First-principles data

When V_O defect in the interface region of a-HfO₂ on a-In₃GaZn₂O₈ (5.5 Å deep in the a-HfO₂ layer measured from interface 2, bonded to 3 Hf) is calculated with HISS (remark: one site in one model; shallow levels aren't counted; a lower structure may be missing), the stable charge q between the valence and conduction band edges of a-In₃GaZn₂O₈ is 2 e.
When V_O defect in the interface region of a-Al₂O₃ on a-In₃GaZn₂O₈ (6.7 Å deep in the a-In₃GaZn₂O₈ layer measured from interface 2, bonded to 4 In) is calculated with HISS (remark: one site in one model; shallow levels aren't counted; the defect moves or rebonds away from this site; a lower structure may be missing), the stable charge q between the valence and conduction band edges of a-In₃GaZn₂O₈ is 2 e.